Computed values

| Compound | Symmetry | Case | Theory | Remark | Result |
|---|---|---|---|---|---|
| Ba4 O1 Sn2 | P2_1/m, No. 11 | CB electrons | HSE06 + spin-orbit coupling | - | Seebeck coefficient S at T = 900 K and doping concentration 1e+18 cm⁻³ -24 μV K⁻¹; Seebeck coefficient S at T = 900 K and doping concentration 1e+19 cm⁻³ -27 μV K⁻¹; Seebeck coefficient S at T = 900 K and doping concentration 1e+20 cm⁻³ -55 μV K⁻¹; Seebeck coefficient S at T = 900 K and doping concentration 1e+21 cm⁻³ -77 μV K⁻¹ |
| Al1 C1 N1 Si1 | P3m1, No. 156 | valence-band holes | r²SCAN + spin-orbit coupling | - | Seebeck coefficient S at T = 900 K and doping concentration 1e+18 cm⁻³ 742 μV K⁻¹; Seebeck coefficient S at T = 900 K and doping concentration 1e+19 cm⁻³ 544 μV K⁻¹; Seebeck coefficient S at T = 900 K and doping concentration 1e+20 cm⁻³ 346 μV K⁻¹; Seebeck coefficient S at T = 900 K and doping concentration 1e+21 cm⁻³ 158 μV K⁻¹ |
| Al1 Bi3 O6 | Cmc2_1, No. 36 | valence-band holes | HSE06 + spin-orbit coupling | - | Seebeck coefficient S at T = 900 K and doping concentration 1e+18 cm⁻³ 830 μV K⁻¹; Seebeck coefficient S at T = 900 K and doping concentration 1e+19 cm⁻³ 632 μV K⁻¹; Seebeck coefficient S at T = 900 K and doping concentration 1e+20 cm⁻³ 434 μV K⁻¹; Seebeck coefficient S at T = 900 K and doping concentration 1e+21 cm⁻³ 239 μV K⁻¹ |
| Ba1 Nb1 O6 Sr1 Y1 | P-1, No. 2 | valence-band holes | r²SCAN + spin-orbit coupling | - | Seebeck coefficient S at T = 900 K and doping concentration 1e+18 cm⁻³ 887 μV K⁻¹; Seebeck coefficient S at T = 900 K and doping concentration 1e+19 cm⁻³ 688 μV K⁻¹; Seebeck coefficient S at T = 900 K and doping concentration 1e+20 cm⁻³ 490 μV K⁻¹; Seebeck coefficient S at T = 900 K and doping concentration 1e+21 cm⁻³ 292 μV K⁻¹ |
| Hf2TiPt4Sb4 | I-42m | holes | HSE06 + spin-orbit coupling | - | Seebeck coefficient S at T = 900 K and doping concentration 1e+18 cm⁻³ 691 μV K⁻¹; Seebeck coefficient S at T = 900 K and doping concentration 1e+19 cm⁻³ 504 μV K⁻¹; Seebeck coefficient S at T = 900 K and doping concentration 1e+20 cm⁻³ 308 μV K⁻¹; Seebeck coefficient S at T = 900 K and doping concentration 1e+21 cm⁻³ 131 μV K⁻¹ |
| Lu1 Rb1 S2 | R-3m, No. 166 | valence-band holes | HSE06 + spin-orbit coupling | - | Seebeck coefficient S at T = 900 K and doping concentration 1e+18 cm⁻³ 679 μV K⁻¹; Seebeck coefficient S at T = 900 K and doping concentration 1e+19 cm⁻³ 482 μV K⁻¹; Seebeck coefficient S at T = 900 K and doping concentration 1e+20 cm⁻³ 290 μV K⁻¹; Seebeck coefficient S at T = 900 K and doping concentration 1e+21 cm⁻³ 130 μV K⁻¹ |
| Ba3 N2 O1 Zn1 | P4/mmm, No. 123 | CB electrons | HSE06 + spin-orbit coupling | - | Seebeck coefficient S at T = 900 K and doping concentration 1e+18 cm⁻³ -633 μV K⁻¹; Seebeck coefficient S at T = 900 K and doping concentration 1e+19 cm⁻³ -443 μV K⁻¹; Seebeck coefficient S at T = 900 K and doping concentration 1e+20 cm⁻³ -250 μV K⁻¹; Seebeck coefficient S at T = 900 K and doping concentration 1e+21 cm⁻³ -95 μV K⁻¹ |
| Ir1 O6 Y3 | R-3, No. 148 | CB electrons | HSE06 + spin-orbit coupling | The electrons are so heavy that they may hop rather than move in bands, which the calculation assumes | Seebeck coefficient S at T = 900 K and doping concentration 1e+18 cm⁻³ -827 μV K⁻¹; Seebeck coefficient S at T = 900 K and doping concentration 1e+19 cm⁻³ -629 μV K⁻¹; Seebeck coefficient S at T = 900 K and doping concentration 1e+20 cm⁻³ -430 μV K⁻¹; Seebeck coefficient S at T = 900 K and doping concentration 1e+21 cm⁻³ -230 μV K⁻¹ |
| SrBi2ZrO6 | R3 | electrons | r²SCAN + spin-orbit coupling | - | Seebeck coefficient S at T = 900 K and doping concentration 1e+18 cm⁻³ -725 μV K⁻¹; Seebeck coefficient S at T = 900 K and doping concentration 1e+19 cm⁻³ -526 μV K⁻¹; Seebeck coefficient S at T = 900 K and doping concentration 1e+20 cm⁻³ -329 μV K⁻¹; Seebeck coefficient S at T = 900 K and doping concentration 1e+21 cm⁻³ -139 μV K⁻¹ |
| NbOI2 | C2 | electrons | r²SCAN + spin-orbit coupling | The undoped crystal's own electrons and holes change the coefficient by 10 μV/K or more up to 10¹⁸ per cm³ at 900 K, and the second set's often at heavier doping and lower temperature too. Those values hang on the gap, and on giving electrons and holes the same relaxation time. r2SCAN usually makes a gap too narrow. HSE06 gives these bands a gap of 1.61 eV | Seebeck coefficient S at T = 900 K and doping concentration 1e+18 cm⁻³ -525 μV K⁻¹; Seebeck coefficient S at T = 900 K and doping concentration 1e+19 cm⁻³ -504 μV K⁻¹; Seebeck coefficient S at T = 900 K and doping concentration 1e+20 cm⁻³ -311 μV K⁻¹; Seebeck coefficient S at T = 900 K and doping concentration 1e+21 cm⁻³ -123 μV K⁻¹ |
| O5 Pb3 Ti1 | P2_1, No. 4 | CB electrons | HSE06 + spin-orbit coupling | - | Seebeck coefficient S at T = 900 K and doping concentration 1e+18 cm⁻³ -722 μV K⁻¹; Seebeck coefficient S at T = 900 K and doping concentration 1e+19 cm⁻³ -524 μV K⁻¹; Seebeck coefficient S at T = 900 K and doping concentration 1e+20 cm⁻³ -326 μV K⁻¹; Seebeck coefficient S at T = 900 K and doping concentration 1e+21 cm⁻³ -131 μV K⁻¹ |
| F1 K2 O10 Sc1 Si4 | I4/m, No. 87 | valence-band holes | r²SCAN + spin-orbit coupling | - | Seebeck coefficient S at T = 900 K and doping concentration 1e+18 cm⁻³ 767 μV K⁻¹; Seebeck coefficient S at T = 900 K and doping concentration 1e+19 cm⁻³ 568 μV K⁻¹; Seebeck coefficient S at T = 900 K and doping concentration 1e+20 cm⁻³ 370 μV K⁻¹; Seebeck coefficient S at T = 900 K and doping concentration 1e+21 cm⁻³ 169 μV K⁻¹ |
| AuOF | R-3 | electrons | r²SCAN + spin-orbit coupling | - | Seebeck coefficient S at T = 900 K and doping concentration 1e+18 cm⁻³ -734 μV K⁻¹; Seebeck coefficient S at T = 900 K and doping concentration 1e+19 cm⁻³ -535 μV K⁻¹; Seebeck coefficient S at T = 900 K and doping concentration 1e+20 cm⁻³ -337 μV K⁻¹; Seebeck coefficient S at T = 900 K and doping concentration 1e+21 cm⁻³ -136 μV K⁻¹ |
| Hf1 Mg6 O8 | Fm-3m, No. 225 | CB electrons | r²SCAN + spin-orbit coupling | - | Seebeck coefficient S at T = 900 K and doping concentration 1e+18 cm⁻³ -512 μV K⁻¹; Seebeck coefficient S at T = 900 K and doping concentration 1e+19 cm⁻³ -316 μV K⁻¹; Seebeck coefficient S at T = 900 K and doping concentration 1e+20 cm⁻³ -139 μV K⁻¹ |
| As1 Ca2 O7 P1 | Cm, No. 8 | valence-band holes | HSE06 + spin-orbit coupling | - | Seebeck coefficient S at T = 900 K and doping concentration 1e+18 cm⁻³ 806 μV K⁻¹; Seebeck coefficient S at T = 900 K and doping concentration 1e+19 cm⁻³ 607 μV K⁻¹; Seebeck coefficient S at T = 900 K and doping concentration 1e+20 cm⁻³ 409 μV K⁻¹; Seebeck coefficient S at T = 900 K and doping concentration 1e+21 cm⁻³ 214 μV K⁻¹ |
| HfSn2F8 | C2/m | holes | r²SCAN + spin-orbit coupling | - | Seebeck coefficient S at T = 900 K and doping concentration 1e+18 cm⁻³ 756 μV K⁻¹; Seebeck coefficient S at T = 900 K and doping concentration 1e+19 cm⁻³ 558 μV K⁻¹; Seebeck coefficient S at T = 900 K and doping concentration 1e+20 cm⁻³ 361 μV K⁻¹; Seebeck coefficient S at T = 900 K and doping concentration 1e+21 cm⁻³ 174 μV K⁻¹ |